DFT results

According to DFT-PBEsol, monoclinic PrIr3B [Cm, #8] (remark: 4f moments left out) has a magnetization M of 0.00 μB per atom.